First-principles data

formula	space group	case	method	result
Sr₂ThC₆	P-1	(1-12) slab	r²SCAN+rVV10	surface energy γ 0.75 J/m^2
Ra₃Pd₈	P-4m2	-	DFT (r2SCAN)	formation energy -0.38 eV/atom